| Compound | Space group | Case | Method | Remark | Result |
|---|---|---|---|---|---|
| Sr3BiS4 | I4/mmm | - | HSE06 | - | calculated band-gap energy 0.00 eV |
| CrAl8 intermetallic | I4/mmm | (001)-oriented surface, d_slab = 3.9 Å | r²SCAN+rVV10 | - | E_vac − E_F 4.53 eV |
| Ge2BiGaTe5 | R3m | neutral missing Ge atom (VGe) (site 2 of 2), supercell of 36 atoms | r²SCAN+rVV10 | - | density of states N(E) averaged over approximately E_F ± 0.4 eV 0.324 states/eV per atom |
| Ta4NbGe3 | I4/mcm | - | PBEsol | - | min. optical phonon freq. at Γ (imag. as negative) 74.47 cm-1 |
| SrSeO3(100) slab | Pnma | d_slab = 6.2 Å | MACE-MPA-0+D3(BJ) (machine-learned potential) | - | specific surface energy 0.45 J/m^2 |
| Ba2ZnBi2 intermetallic | Cmc21 | (100)-oriented surface, d_slab = 7.3 Å | r²SCAN | doubtful: it includes the strain energy of another functional's geometry | specific surface energy 0.54 J/m^2 |
| zirconium indium nitride (Zr3InN) | Cmcm | neutral missing In atom (VIn), supercell of 30 atoms | r²SCAN | - | average outward breathing displacement of the defect's nearest neighbours -0.041 Å; maximum displacement of a host atom from its unrelaxed position 0.073 Å |
| Zr4GaC2P | P-6m2 | Sn substituting for Ga, 1 in 4 | r²SCAN | - | density of states N(E) averaged over approximately E_F ± 0.4 eV 0.336 states/eV per atom |